Computed values

We ran r2SCAN on r2SCAN+rVV10 geometries on intact adsorbed SiF4 on clean monoclinic HfO2(001) surface (coverage 0.95 per nm²) (remark: the surface is metastable, as it has a lower form; at best metastable, as a reacted form is lower; a bond of the surface opens) and found that its ΔVL on adsorption with respect to the adsorbate-free substrate is 0.39 eV.
When reacted Mo(NtBu)2(NMe2)2 (turned into C12H31MoN4 (with H from the slab, on O)) on amorphous Al2O3 with 7.2 OH groups/nm² (coverage 0.45 per nm²) is calculated with r2SCAN on r2SCAN+rVV10 geometries (remark: one small patch, and a learned potential made the glass; the surface is metastable, as it has a lower form; other products may be lower), the ΔVL on adsorption with respect to the adsorbate-free substrate is -0.78 eV.
When the adsorbed product of the step O-WCl4* + NH3 → O-WCl3(NH2)* + HCl (earlier: WCl5 binds at O-H and loses Cl as HCl) on α-cristobalite SiO2(101) surface with 4.9 single silanol groups per nm² (coverage 0.61 per nm²) is calculated with r2SCAN on r2SCAN+rVV10 geometries (remark: the product may have lower forms), the ΔVL on adsorption with respect to the adsorbate-free substrate is 0.06 eV.
We ran r2SCAN on r2SCAN+rVV10 geometries on the adsorbed product of the step SiH3(NiPr2) → SiH3* + NiPr2* on bare Ge(100) slab with p(2×2) dimer buckling (coverage 0.78 per nm²) (remark: the product may have lower forms) and found that its ΔVL on adsorption with respect to the adsorbate-free substrate is -0.42 eV.